First-principles data

With DFT-r2SCAN, we obtain for Na replacing Mg in cubic MgZn3Se4 (P-43m) (atomically ordered alloy) a Bader charge of the Na atom (defect charge -1) of 0.82 e.